| Compound | System | Functional | Remark | Result |
|---|---|---|---|---|
| capacitor at V = 0 (film: wurtzite Al0.86B0.14N (0001), both electrodes: NbN (111) with Nb termination) | 8 cation planes thick, ordered alloy with zigzag chains of the rarer cation, rock-salt NbN strained to fit the film, single domain, planes counted from the interface that the polarization points away from | r²SCAN+rVV10 | not checked against measurements; an electrode reconstructed; an interface reacted | out-of-plane polar displacement of cations relative to anions in cation layer 7 0.56 angstrom; out-of-plane polar displacement of cations relative to anions in cation layer 8 0.49 angstrom |
| a shorted capacitor of tetragonal (P4mm) PbZr0.5Ti0.5O3 (001) between Ni(001) electrodes | 16 cation planes thick, ending in (Zr,Ti)O2 below and PbO above, ordered alloy, fcc Ni strained to fit the film, single domain, polarized toward the top interface, planes counted from the interface that the polarization points away from | r²SCAN+rVV10 | not checked against measurements | out-of-plane polar displacement of cations relative to anions in cation layer 7 0.35 angstrom; out-of-plane polar displacement of cations relative to anions in cation layer 8 0.46 angstrom; out-of-plane polar displacement of cations relative to anions in cation layer 9 0.35 angstrom; out-of-plane polar displacement of cations relative to anions in cation layer 10 0.46 angstrom; out-of-plane polar displacement of cations relative to anions in cation layer 11 0.35 angstrom; out-of-plane polar displacement of cations relative to anions in cation layer 12 0.46 angstrom |
| ferroelectric o-phase (Pca21) HfO2 (001) layer between two grounded Ti-terminated TiN (111) contacts | 8 cation planes thick, rock-salt TiN strained to fit the film, abrupt single-domain model, polarization counted from cubic fluorite, with 1 O added for each outermost cation at its top interface, polarized away from the top interface, planes counted from the interface that the polarization points away from | r²SCAN+rVV10 | not checked against measurements | out-of-plane polar displacement of cations relative to anions in cation layer 7 0.28 angstrom |
| (0001)-oriented wurtzite Al0.67Sc0.33N between shorted (111)-oriented platinum electrodes | 8 cation planes thick, ordered alloy with zigzag chains of the rarer cation, fcc Pt strained to fit the film, abrupt single-domain model, with Hf in place of all the outermost cations at its top interface, polarized toward the top interface, planes counted from the interface that the polarization points away from | r²SCAN+rVV10 | not checked against measurements | out-of-plane polar displacement of cations relative to anions in cation layer 7 0.47 angstrom; out-of-plane polar displacement of cations relative to anions in cation layer 8 0.91 angstrom |
| a shorted capacitor of wurtzite Al0.67Sc0.33N (0001) between Ti-ended TiN(111) electrodes | 8 cation planes thick, ordered alloy with zigzag chains of the rarer cation, rock-salt TiN strained to fit the film, abrupt single-domain model, polarized from bottom to top, with one N vacancy in the outermost layer at the bottom interface, one per 55 Å², neutral cell, planes counted from the interface that the polarization points away from | r²SCAN+rVV10 | not checked against measurements; the electrode is strained by up to 5.6% | out-of-plane polar displacement of cations relative to anions in cation layer 7 0.53 angstrom; out-of-plane polar displacement of cations relative to anions in cation layer 8 0.57 angstrom |
| capacitor at V = 0 (film: wurtzite Al0.67Sc0.33N (0001), both electrodes: RuAl (001) with Ru termination) | 8 cation planes thick, ordered alloy with zigzag chains of the rarer cation, CsCl-type RuAl strained to fit the film, abrupt single-domain model, polarized from bottom to top, with one N moved from the film's outermost layer into the electrode at the bottom interface, one per 83 Å², neutral cell, planes counted from the interface that the polarization points away from | r²SCAN+rVV10 | not checked against measurements; the electrode is strained by up to 5.5% | out-of-plane polar displacement of cations relative to anions in cation layer 7 0.47 angstrom; out-of-plane polar displacement of cations relative to anions in cation layer 8 0.48 angstrom |
| (0001)-oriented wurtzite Al0.67Sc0.33N between shorted (110)-oriented molybdenum electrodes | 8 cation planes thick, ordered alloy with zigzag chains of the rarer cation, bcc Mo strained to fit the film, abrupt single-domain model, with 1/3 H added for each outermost cation at its top interface, polarized toward the top interface, planes counted from the interface that the polarization points away from | r²SCAN+rVV10 | not checked against measurements | out-of-plane polar displacement of cations relative to anions in cation layer 7 0.51 angstrom; out-of-plane polar displacement of cations relative to anions in cation layer 8 0.55 angstrom |
| a shorted capacitor of wurtzite Al0.86Sc0.14N (0001) between WSi2(110) electrodes | 8 cation planes thick, ordered alloy with zigzag chains of the rarer cation, tetragonal WSi2 strained to fit the film, abrupt single-domain model, planes counted from the interface that the polarization points away from | r²SCAN+rVV10 | not checked against measurements; the electrode is strained by up to 7.7%; an electrode reconstructed | out-of-plane polar displacement of cations relative to anions in cation layer 7 0.57 angstrom; out-of-plane polar displacement of cations relative to anions in cation layer 8 0.60 angstrom |